Computed values

Calculations on Cr on Al's site in wurtzite AlN in P63mc (net spin 1 μB at charge +2 and 2 μB at charge +1) with DD-r2SCAN + one-dimensional multiphonon theory with HSE06 coupling (remark: depends on where the coupling is taken; such values missed their lab check badly, and real capture can be far faster) yield a hole capture cross-section σp at 300 K via direct multiphonon emission, defect charge q = +1 before capture of 2e-22 cm².
Calculations on the surface reaction Al(CH3)2Cl* → Al(CH3)2* + Cl* over NiAl(110) (Al/Ni termination) at an iPr-amd coverage of 1.2 per nm² (1.64 nm² cell, iPr-amd: N,N'-diisopropylacetamidinate) with RPBE//rev-vdW-DF2 yield an energy of the activated complex relative to the reactant in the gas phase of 1.48 eV.
Calculations on the reaction Ni(tmeda)Cl* + Al(CH3)2Cl2* → Ni(tmeda)(CH3)Cl* + Al(CH3)Cl2* on Al-terminated Ni2Al3(10-11) (tmeda: tetramethylethylenediamine) with harmonic transition-state theory on optB88-vdW//rev-vdW-DF2 (remark: the same calculation in rev-vdW-DF2 missed its lab check on barriers; the barrier may be far too high, as the path may not begin at the reactant's lowest pose; further bonds break past the saddle) yield a base-10 logarithm of the per-site forward rate constant in s⁻¹ at 200 °C and unit coverages of -5.8, a base-10 logarithm of the per-site forward rate constant in s⁻¹ at 300 °C and unit coverages of -2.7 and a base-10 logarithm of the per-site forward rate constant in s⁻¹ at 400 °C and unit coverages of -0.5.
Calculations on the gas-phase abstraction Cu(Me-amd) + NH2 → Cu(CH3NC(CH2)NCH3) + NH3 (Me-amd: N,N'-dimethylacetamidinate) with ωB97X-D3(BJ) yield a d(C-H) for the reacting bond of reactant 1 of 1.10 Å, a Mayer's bond order for the reacting carbon-hydrogen bond in the first-listed reactant of 0.94, a Hirshfeld atomic charge on copper in reactant 1 of 0.38 e and a Hirshfeld charge of the reaction-site C atom in the first reactant of -0.11 e.